According to PBEsol, YBi3C6N12 (R3) has an energy of mixing from Y2C3N6 and Bi2C3N6 in the R-3c structure of -0.748 meV/atom.